Simulation summary

| Compound | Space group | Case | Method | Remark | Result |
|---|---|---|---|---|---|
| zeta′-GaAg2 | - | (11-20) facet, 2 Ga (out of 3 Ga) termination above Ag and, on the other side, Ga (out of 3 Ga) termination above 2 Ag | r²SCAN | - | surface energy averaged over both terminations 0.94 J/m2; directionally averaged mean tensile surface stress f 1.7 N/m |
| NaCl-type KH | - | Ba_{K} | HSE06 | further charges may be stable | ε(0/+1) − E_v 3.82 eV; E_c − ε(0/+1) 0.68 eV |
| In4As3P | Pmm2 | P on In's site, site 1a at 0 0 0, in the growth that favours it most | r²SCAN+rVV10 with HSE06 band edges | further charges may be stable | ΔE_f(q = +2) with the Fermi energy at the VBM 0.63 eV; ΔE_f(q = +1) with the Fermi energy at the VBM 1.23 eV |
| Fe2Te | P-3m1 | - | r²SCAN+rVV10 | - | overall nucleus-to-nucleus thickness of the 2D sheet 4.40 angstrom; layer strain upon isolation from the bulk 0.2 %; bulk interlayer spacing 7.52 angstrom; closest interlayer contact distance 3.94 angstrom |
| Cu3Ga2Se6O18 | P21/c, #14 | neutral V_{Cu}, lattice site 4e, (x, y, z) = (0.12, 0.12, 0.37), at the Cu-rich chemical potential | r²SCAN | - | formation energy of the unrelaxed defect 4.28 eV |
| LaBN2 | P-1 | - | r²SCAN | - | energy above the convex hull 0.0 meV per atom; cohesion energy 6.49 eV atom⁻¹; mass per unit volume 5.78 g/cm³ |
| Ga2Ag2Se3S | C2, #5 | V_{S}, optimal growth conditions for forming the defect | r²SCAN with HSE06 band edges | - | ΔE_f(q = +2) with the Fermi energy at the VBM 0.34 eV; ΔE_f(q = +1) with the Fermi energy at the VBM 1.80 eV; ΔE_f(q = 0) with the Fermi energy at the VBM 1.38 eV; ΔE_f(q = -1) with the Fermi energy at the VBM 2.82 eV; ΔE_f(q = -2) with the Fermi energy at the VBM 4.54 eV |
| chalcopyrite CuBS2 | - | Cr_{Cu} | r²SCAN with HSE06 band edges | - | ε(0/+1) − E_v 1.25 eV; E_c − ε(0/+1) 1.51 eV |
| GaAgSeS | Cc, #9 | (010) facet, S termination above Ga, from the bulk band edges | r²SCAN | - | ionization potential (IP) 5.9 eV |
| W2Ag2O7 | P-1, #2 | F_{O}, lattice site 2i, frac. coords [0.17, 0.51, 0.7] | r²SCAN with HSE06 band edges | further charges may be stable | ε(0/+1) − E_v 2.19 eV; E_c − ε(0/+1) 0.67 eV |
| Al2CuAgTe4 | I-4, #82 | H_{i}, optimal growth conditions for forming the defect | r²SCAN+rVV10 with HSE06 band edges | - | formation energy (E_F = E_g/2) 1.45 eV |
| Bi2Mg2Sr | P-3m1, #164 | Sr_{i}, optimal growth conditions for forming the defect | r²SCAN+rVV10 with HSE06 band edges | further charges may be stable | formation energy (E_F = E_g/2) 1.21 eV |
| SrMn3P3O12 | Imma, #74 | (011) facet, a half-occupied layer of MnO4 termination above 2 Mn | r²SCAN+U | - | displacement of surface manganese atoms away from the middle of the slab -0.40 angstrom |
| fresnoite-type VBa2Si2O8 | - | - | r²SCAN+U | - | distance between the nearest silicon and oxygen atoms 1.59 angstrom; distance between the nearest vanadium and oxygen atoms 1.63 angstrom; distance between the nearest barium and oxygen atoms 2.66 angstrom |
| baddeleyite-type HfO2 | - | Ba_{Hf}-Zr_{Hf} pair | HSE06 | the host may rearrange around Ba_Hf–Zr_Hf(0) | metastable ε(-1/0) − E_v 1.61 eV; metastable E_c − ε(-1/0) 4.07 eV |
| cubic Y2O3 | - | Ca_{Y}-Ca_{Y} pair | HSE06 | - | ε(-2/0) − E_v 1.13 eV; E_c − ε(-2/0) 4.53 eV |
| Bi2SeS2 | Immm, #71 | (101) facet, Bi termination above S, from the bulk band edges | HSE06 | - | ionization potential (IP) 5.0 eV |
| NiCuTe | C2/m, #12 | - | r²SCAN+rVV10 | - | closest Cu–Cu contact distance 2.41 angstrom; distance between the nearest copper and nickel atoms 2.46 angstrom; distance between the nearest nickel and tellurium atoms 2.51 angstrom |
| C9H7AgN2 | P21, #4 | V_{C}, lattice site 2a (0.43 0.62 0.99), host decomposition products as atomic reservoirs | r²SCAN+rVV10 with HSE06 band edges | - | ΔE_f(q = 0) with the Fermi energy at the VBM 0.71 eV; ΔE_f(q = -1) with the Fermi energy at the VBM 5.38 eV; ΔE_f(q = -2) with the Fermi energy at the VBM 8.56 eV |
| SnCdAg2SeS3 | Cm, #8 | (111) facet, S termination above Sn, from the bulk band edges | HSE06 | - | EA 4.9 eV |
| wurtzite AlN | - | interstitial Zn diffusion, q=+2 | RPA+ on r²SCAN's orbitals | this method missed its lab check | migration barrier in the (0 0 1) plane 0.90 eV |
| Li4GeO4 | Cmcm, #63 | V_{Ge} | r²SCAN with HSE06 band edges | further charges may be stable | unpaired electron count at charge -4 0.00 |
| Ga2O3 | C2/m | K migration by the interstitial mechanism, β-phase, charge +1 | HSE06 | - | barrier to migration in the [0 1 0] direction 0.42 eV |
| Al3InSb4 | P-43m, #215 | (110) facet, Al2Sb2 termination above InAlSb2, from the bulk band edges | r²SCAN+rVV10 | - | ionization potential (IP) 5.0 eV |
| TbIrGe2 | Immm | (100) surface, ending in TbIrGe2 over TbIrGe2 | r²SCAN | - | surface formation energy 1.5 J/m2 |
| orthorhombic SnCa2 | - | Li_{Ca}, direct coordinates 0.16 0.25 0.57, Wyckoff symbol 4c | DD-RSH-CAM | - | ε(-1/0) − E_v 0.00 eV; E_c − ε(-1/0) 0.33 eV |
| C10Cl8 | P21/c, #14 | O_{Cl}, 4e (0.25, 0.57, 0.26) | r²SCAN+rVV10 with HSE06 band edges | - | zero-phonon energy for hole capture at a centre of charge -1 1.86 eV; relaxation energy for hole capture in charge state -1 0.13 eV; average phonon energy for hole capture in charge state -1 111 meV; classical hole capture barrier from the configuration coordinate diagram (initial charge -1) 5.63 eV; emission peak energy for radiative hole capture in charge state -1 1.73 eV; free-to-bound emission linewidth at 300 K (hole capture in charge state -1) 0.29 eV |
| marcasite-type RuTe2 | - | Se_{Te}, optimal growth conditions for forming the defect | r²SCAN with HSE06 band edges | - | formation energy (E_F = E_g/2) 0.28 eV |
| 2H-WS2 | - | V_{W} | r²SCAN | - | ε(-1/0) − E_v 0.10 eV; ε(-2/-1) − E_v 0.62 eV |
| La2SiO5 | C2/c, #15 | (20-1) facet, a half-occupied layer of O termination above O | r²SCAN | - | E − E_VBM of occupied surface states 0.23 eV; bulk CBM minus lowest unoccupied surface-state energy 0.53 eV; azimuthally averaged tensile surface stress 0.8 N/m |
| ZnSr2P2 | Cmc21, #36 | Zn_{Sr}, 4a site at x = 0, y = 0.03, z = 0, growth conditions giving the lowest defect formation energy | r²SCAN+rVV10 with HSE06 band edges | - | formation energy (E_F = E_g/2) 1.26 eV |
| Cu3Y3Sb4 | I-43d, #220 | Sb_{i} | r²SCAN with HSE06 band edges | - | ε(0/+1) − E_v 0.62 eV; E_c − ε(0/+1) 0.01 eV |